Calculations on SnSe in Pmn2_1, no. 31 with HSE06 yield a calculated band gap of 1.2 eV. Experimentally, SnSe (Pnma) has a band gap of 0.9 eV (indirect).
With r2SCAN, we obtain for Li7Be4Si3B in P-43m, no. 215 a calculated band gap of 0.0 eV.